* NiSr3O4 (R-3c): r2SCAN+rVV10 formation energy -2.51 eV/atom
* Y2Ir2Zn (Immm): PET-MAD-S 1.6 (machine-learned potential) volume 19.9 Å³/atom